Q: What does PET-OMat-S (machine-learned potential) give for Al₂AsB₃InSb₅ in P1?
A: The isotropic aggregate VP is 4.599 km s⁻¹, the shear sound speed (polycrystalline) is 2.645 km s⁻¹ and the Debye temperature from elastic constants is 303.6 K.

Q: What does GGA-PBE give for normal spinel Mg₂O₄Sn?
A: The isotropic aggregate VP is 6.926 km s⁻¹, the shear sound speed (polycrystalline) is 3.743 km s⁻¹ and the Debye temperature from elastic constants is 544.6 K.
Measurements on it find a longitudinal speed of sound of 6.83 km/s (spinel, polycrystal) and a transverse speed of sound of 3.91 km/s (spinel, polycrystal).